{"compound": "ordered MgSe0.5S1.5 (010) surface", "space_group": "P2_1, #4", "method": "r²SCAN+rVV10", "γ_surf [J m⁻²]": 0.6}
{"compound": "Sr4La2Bi2Mg3NiTa4O24", "space_group": "P-1, #2", "method": "r²SCAN", "maximum atomic magnetic moment μ_max [μB]": 1.66, "net magnetization [T]": 0.00, "energy by which FM order is favored over the best competing order [meV per magnetic atom]": -13}
{"compound": "TaNb2Sn", "space_group": "P4/nmm, #129", "method": "r²SCAN+rVV10", "incompressibility [GPa]": 160}
{"compound": "TaV3Ru6", "space_group": "P2_1/m, #11", "method": "r²SCAN", "net spin moment [μB per atom]": 0.0}